DFT results

We ran r2SCAN on Al2SiS (I-42d) (+1% uniaxial strain along [100]) and found that its lowest zone-center optical phonon frequency (negative if imaginary) is 128.8 1/cm, its lattice thermal conductivity (κ_xx + κ_yy + κ_zz)/3 at 300 K is 23.60 W/mK, its κ_L perpendicular to c at 300 K is 23.73 W/mK, its c-axis lattice thermal conductivity at 300 K is 23.33 W/mK and its isotropic average of the lattice thermal conductivity tensor at 300 K in the absence of isotopic disorder is 23.77 W/mK. When NbZrGe2As2 (P4mm) is calculated with r2SCAN, the lowest zone-center optical phonon frequency (negative if imaginary) is 96.78 1/cm. We ran vdW-DF2 on orthorhombic HfSn₂GeO₈ (Cmm2) and found that its V/N is 12.9 Å³/atom. When hexagonal TaCu₂ (P6₃/mmc) is calculated with PET-OMat-S (machine-learned potential), the lowest zone-center optical phonon frequency (negative if imaginary) is -67.33 1/cm. When tetragonal Ir₂ZnAl (P4/mmm) is calculated with HISS+SOC (remark: doubtful), the Fermi-surface average of v_F is 11.04 10⁵ m/s. When monoclinic AgTaO₃ (C2/m) ((010)-plane biaxial strain: +1.6%) is calculated with r2SCAN, the length of lattice vector a is 9.676 Å, the lattice parameter b is 8.221 Å, the c lattice constant is 7.330 Å, the ρ is 7.693 g cm⁻³, the ⟨d_NN⟩ is 1.970 Å and the minimum first-shell distance around O is 1.814 Å. In experiments on unstrained AgTaO3 (perovskite type), the density is 9.244 g/cm³ (X-ray cell volume). When zinc-blende ZnS (shear strain of +1.5% between the [110] and [001] directions) is calculated with HSE06, the theoretical lowest direct band-gap energy E_dir is 3.345 eV. In the lab, unstrained ZnS (zinc blende, F-43m) shows a band gap of 3.7 eV. We ran r2SCAN on orthorhombic Sc₂Ag₂AlGa (Amm2) and found that its V/N is 18.6 Å³/atom. When cubic Hf₂RhZn (Fm3̄m) is calculated with PET-OMAD-S (machine-learned potential), the Voigt–Reuss–Hill shear modulus is 27.19 GPa, the E_Hill is 76.85 GPa, the C11 is 169.5 GPa, the C12 is 136.9 GPa, the C44 is 38.32 GPa and the polycrystalline Poisson's ratio ν (Hill average) is 0.413. When delafossite YCuO₂ (R3̄m) ((0001)-plane biaxial strain: +2.4%) is calculated with WC, the energy relative to the unstrained structure is 9.952 meV/atom and the ⟨σ_∥⟩ (tension positive) is 4.299 GPa. We ran rVV10 on Nb2TiSnS8 (P-1) and found that its V/N is 21.4 Å³/atom. When tetragonal In₄NP₂Sb (P4̄m2) is calculated with HSE06, the C33 is 90.18 GPa, the C44 is 38.66 GPa, the polycrystalline Poisson's ratio ν (Hill average) is 0.305, the empirical Vickers hardness estimate is 4.854 GPa, the longitudinal wave velocity of the polycrystalline aggregate is 4.545 km s⁻¹ and the speed of sound (shear waves, polycrystal) is 2.409 km s⁻¹.